Simulation summary

Q: What does r2SCAN+rVV10 give for amorphous gallium-antimony-tellurium-selenium (17 at.% Ga, 15 at.% Sb, 62 at.% Te and 6 at.% Se) (remark: a learned potential made the glass)?
A: The density is 5.587 g/cm³, the Young's modulus is 22.8 GPa, the mean coordination is 2.82, the mean bond length is 2.755 Å and the formation energy is -0.133 eV/atom.

Task: estimate the r2SCAN+rVV10 result for a-Ta-Si-Al-Zr-O (cation ratio Ta:Si:Al:Zr = 52:27:11:10) (remark: a learned potential made the glass).
Answer: density 5.461 g/cm³, Young's modulus 82.0 GPa, mean coordination of the cations 4.99, mean bond length 1.883 Å and formation energy -3.07 eV/atom

Q: What does r2SCAN+rVV10 give for a-Si-Y-Al-O (cation ratio Si:Y:Al = 59:24:17) (remark: a learned potential made the glass)?
A: The density is 3.212 g/cm³, the Young's modulus is 87.7 GPa, the mean coordination of the cations is 4.64, the mean bond length is 1.886 Å and the formation energy is -3.22 eV/atom.

Task: estimate the r2SCAN+rVV10 result for a-Al-B-Si-O (cation ratio Al:B:Si = 73:22:5) (remark: a learned potential made the glass).
Answer: density 2.940 g/cm³, Young's modulus 136 GPa, mean coordination of the cations 4.30, mean bond length 1.737 Å and formation energy -3.04 eV/atom

Q: What does r2SCAN+rVV10 give for a-Ti-Zr-La-O (cation ratio Ti:Zr:La = 35:33:32) (remark: a learned potential made the glass)?
A: The density is 5.279 g/cm³, the Young's modulus is 106 GPa, the mean coordination of the cations is 6.45, the mean bond length is 2.217 Å and the formation energy is -3.61 eV/atom.

Q: What does r2SCAN+rVV10 give for a-(Ge0.54Ti0.46)O2 (remark: a learned potential made the glass)?
A: The density is 3.833 g/cm³, the Young's modulus is 71.4 GPa, the mean coordination of the cations is 4.64, the mean bond length is 1.829 Å and the formation energy is -2.42 eV/atom.

Task: estimate the r2SCAN+rVV10 result for a-In-Ga-Zn-Sn-O (cation ratio In:Ga:Zn:Sn = 31:29:29:11) (remark: a learned potential made the glass).
Answer: density 6.071 g/cm³, Young's modulus 108 GPa, mean coordination of the cations 5.01, mean bond length 2.037 Å and formation energy -1.79 eV/atom

Q: What does r2SCAN+rVV10 give for a-Ta-Ti-Si-O (cation ratio Ta:Ti:Si = 70:19:11) (remark: a learned potential made the glass)?
A: The density is 6.318 g/cm³, the Young's modulus is 78.2 GPa, the mean coordination of the cations is 5.29, the mean bond length is 1.910 Å and the formation energy is -3.05 eV/atom.

Q: What does r2SCAN+rVV10 give for a-HZO (Hf:Zr = 59:41) (remark: a learned potential made the glass)?
A: The density is 7.826 g/cm³, the Young's modulus is 149 GPa, the mean coordination of the cations is 6.49, the mean bond length is 2.118 Å and the formation energy is -3.70 eV/atom.

Q: What does r2SCAN+rVV10 give for amorphous Si65Ba23Ca12 oxide (remark: a learned potential made the glass)?
A: The density is 3.387 g/cm³, the Young's modulus is 57.5 GPa, the mean coordination of the cations is 5.04, the mean bond length is 2.143 Å and the formation energy is -3.13 eV/atom.

Task: estimate the r2SCAN+rVV10 result for a-Al-Mg-P-Si-O (cation ratio Al:Mg:P:Si = 61:17:14:8) (remark: a learned potential made the glass).
Answer: density 2.984 g/cm³, Young's modulus 120 GPa, mean coordination of the cations 4.50, mean bond length 1.805 Å and formation energy -3.05 eV/atom

Task: estimate the r2SCAN+rVV10 result for amorphous Al46Si39Hf15 oxide (remark: a learned potential made the glass).
Answer: density 3.744 g/cm³, Young's modulus 104 GPa, mean coordination of the cations 4.45, mean bond length 1.794 Å and formation energy -3.16 eV/atom

Q: What does a learned potential give for amorphous germanium-arsenic-selenium (24 at.% Ge, 12 at.% As and 64 at.% Se)?
A: The density is 4.017 g/cm³, the number density is 31.44 atoms/nm³ and the mean coordination is 2.613.

Q: What does DFT (r2SCAN) give for amorphous cobalt-niobium-iron-phosphorus alloy (54 at.% Co, 20 at.% Nb, 9 at.% Fe and 17 at.% P) (remark: a learned potential made the glass)?
A: The density is 8.173 g/cm³, the mean coordination is 12.1, the mean bond length is 2.589 Å and the formation energy is -0.186 eV/atom.

Q: What does r2SCAN+rVV10 give for a-Hf-Sc-O (cation ratio Hf:Sc = 65:35) (remark: a learned potential made the glass)?
A: The density is 7.638 g/cm³, the Young's modulus is 132 GPa, the mean coordination of the cations is 6.09, the mean bond length is 2.097 Å and the formation energy is -3.75 eV/atom.

Task: estimate the r2SCAN+rVV10 result for a-Si26.2Ca13.5O48.8N11.4 (remark: a learned potential made the glass).
Answer: density 2.804 g/cm³, Young's modulus 89.9 GPa, mean coordination of the cations 4.69, mean bond length 1.985 Å and formation energy -2.74 eV/atom